Simulation summary

Formula	Space group	System	Theory	Remark	Result
BaSrRu2Rh4In8	P2/m	-	DFT (r2SCAN)	-	crystal density 8.281 g cm⁻³; average nearest-neighbor distance 2.826 Å; cell parameter a 7.796 Å; b lattice parameter 4.498 Å; length of lattice vector c 10.38 Å; lattice parameter β (conventional cell) 104.4 °
MnRh2Pb4	P4/mmm	-	DFT (PBEsol)	not the ground state	density of states within about 0.4 eV of the Fermi energy 0.696 states/eV per atom; highest zone-center phonon frequency of the computed cell 153.2 cm⁻¹; maximum local spin moment 3.783 Bohr magnetons
rhombohedral Zn3Al2S5Se	R3	+3% biaxial strain in the (0001) plane, other dimensions held	hybrid DFT (HSE06)	-	calculated minimum direct band gap 3.138 eV; median optical transition energy E_med 7.541 eV; E_strained − E_unstrained 12.33 meV atom⁻¹; direction-averaged in-plane stress σip (positive for tension) 3.128 GPa
rhombohedral Bi3SbSeTe5	R3m	at 0.5 GPa	TPSSh	-	calculated minimum direct band gap 0.723 eV
tetragonal MgIrLi2	I4/mmm	-	optB86b-vdW	doubtful	density of states within about 0.2 eV of the Fermi energy 0.473 states/eV per atom; average electron speed at the Fermi level 4.488 10⁵ m/s
tetragonal AuIn3As2S2	P-4m2	on the lattice of AgIn3As2S2	hybrid DFT (HSE06)	-	calculated minimum direct band gap 0.194 eV
tetragonal MnCoLi2	P4/mmm	-	DFT (PBEsol)	doubtful: the cell is unstable against strain in DFT	second-order elastic constant C11 79.35 GPa; second-order elastic constant C12 114.0 GPa; second-order elastic constant C13 20.65 GPa; second-order elastic constant C33 131.2 GPa; second-order elastic constant C44 34.17 GPa
orthorhombic Zr2TiBi	Cmcm	-0.75% uniaxial strain along [001]	DFT (PBEsol)	-	mean atomic volume 22 A^3/atom
Li7Au2	P-31m	-	DFT (PBEsol)	-	K0 30 GPa
tetragonal Sn2PbBi2	I4/mmm	-	PET-OMat-S (machine-learned potential)	-	ΔEf 0.1 eV/atom
monoclinic Mg4HgPbSe4Te2	Cm	-	DFT (r2SCAN)	-	average electron effective mass 0.26 mₑ
monoclinic C4Se6	P21/c	-	DFT (PBEsol)	-	calculated VBM–CBM gap 1.1 eV
orthorhombic Cd5Zn2Se3Te4	Imm2	on the lattice of Pb5Zn2Se3Te4	DFT (PBEsol)	-	calculated VBM–CBM gap 0.0 eV
tetragonal V3As2	P4/m	-	DFT (r2SCAN)	doubtful	density of states within about 0.4 eV of the Fermi energy 0.596 states/eV per atom; spin polarisation near the Fermi level 9.32 %; maximum local spin moment 1.954 Bohr magnetons
orthorhombic Zr2Cu3Ga	Fmmm	-	DFT (PBEsol)	-	density of states within about 0.4 eV of the Fermi energy 0.562 states/eV per atom
cubic Ba2RuBiO6	Fm-3m	-	DFT (PBEsol)	not the ground state	calculated VBM–CBM gap 0.2 eV
rhombohedral LiAlSe2	R3m	-	DFT (PBEsol)	-	harmonic average of the effective mass of holes over crystal directions 0.629 mₑ
CN	P63mc	-	DFT (PBEsol)	-	density of states within about 0.2 eV of the Fermi energy 0.396 states/eV per atom; average electron speed at the Fermi level 5.723 10⁵ m/s; relative energy vs. the Pnnm polymorph 1573 meV atom⁻¹
cubic Cs2LiRhF6	Fm-3m	-	MS2	doubtful	harmonic average of the effective mass of holes over crystal directions 9.221 mₑ
orthorhombic Ni6Al5Si	Cmmm	-	DFT (PBEsol)	-	θD from elastic constants 516.6 K
hexagonal Mg2CdBN3	P63/mmc	-	AM05	-	K0 95 GPa
orthorhombic Ni2CuIn5	Imm2	-	PET-OMAD-S (machine-learned potential)	-	mean atomic volume 19 A^3/atom
La3Sc3P2As3Sb	Cm	-	hybrid DFT (HSE06)	-	ΔEf -1.5 eV/atom
monoclinic Lu2Mo2C3	C2/m	-0.75% biaxial strain in the (001) plane	DFT (r2SCAN)	-	cell parameter a 11.14 Å; b lattice parameter 3.310 Å; length of lattice vector c 5.614 Å; crystal density 9.812 g cm⁻³; average nearest-neighbor distance 2.134 Å; shortest bond length from Lu to its first coordination sphere 2.348 Å